Zr3Pd2In (P4/mmm), (110) surface, 8.9 Å film / HSE06 (remark: doubtful: it includes the strain energy of another functional's geometry) / surface energy: 1.37 J/m²
Ru$_{6}$Pt (10$\bar{1}$1) (R$\bar{3}$m, No. 166), 9.3 Å thin film / SevenNet-l3i5 (machine-learned potential) / surface energy: 2.61 J/m²
RbScTe$_{2}$ (11$\bar{2}$0) (P6$_{3}$/mmc, No. 194), 4.3 Å thin film / r2SCAN / surface energy: 0.23 J/m²
SnSi$_{3}$C (0 1 0) (Imm2, No. 44), 7.5 Å thin film / HSE06 (remark: doubtful: it includes the strain energy of another functional's geometry) / surface energy: 1.55 J/m²
TaIrSi (Pnma), (001) surface, 7.3 Å film / HSE06 (remark: doubtful: it includes the strain energy of another functional's geometry) / surface energy: 3.23 J/m²
Ti$_{2}$WAl (1 1 0) (Fm$\bar{3}$m, No. 225), 8.9 Å thin film / PBEsol / surface energy: 2.34 J/m²
Y$_{3}$AuAl$_{3}$Ge$_{2}$ (10$\bar{1}$0) (P$\bar{6}$2m, No. 189), 12.1 Å thin film / PBEsol / surface energy: 1.14 J/m²
BaNi$_{3}$P$_{2}$ (1 0 0) (C2/m, No. 12), 13.2 Å thin film / PBEsol / surface energy: 1.23 J/m²